compound, system, theory, remark, shortest Rh-Rh bond distance [angstrom], maximum Rh–Rh bond length [angstrom], r(Rh_surf–Mg_ads) [angstrom]
bare Rh(111), "surface Rh atom (bonded to 9 Rh, and to Mg of the adsorbate; level with the adsorbate-free surface's top heavy atom; one of 3 alike) beside reacted MgCp2 (split into C5H5Mg (on Rh) and C5H5 (on Rh)), coverage 1.01 per nm²", r²SCAN+rVV10, other products may be lower, 2.64, 2.74, 2.67